HSE06 + spin-orbit coupling run on hexagonal magnesium sulphide (P63mc, hexagonal), hole transport finished: Seebeck coefficient (1e+18 cm⁻³ doping, 600 K) = 757 μV/K, Seebeck coefficient (1e+19 cm⁻³ doping, 600 K) = 559 μV/K, Seebeck coefficient (1e+20 cm⁻³ doping, 600 K) = 364 μV/K, Seebeck coefficient (1e+21 cm⁻³ doping, 600 K) = 191 μV/K